Calculated properties

gas-phase dissociative electron attachment e⁻ + BH(NMe2)2 → BH(NMe2)⁻ + NMe2
functional: r2SCAN-D4//ωB97X-D3(BJ)
remark: not checked against measurements
thermochemical reaction threshold ΔE(0 K): 4.68 eV

the gas-phase dissociative ionization e⁻ + NiO2 → NiO + O⁺ + 2 e⁻
functional: r2SCAN-D4//ωB97X-D3(BJ)
remark: not checked against measurements; a ground state's spin is unsure
thermochemical reaction threshold ΔE(0 K): 16.88 eV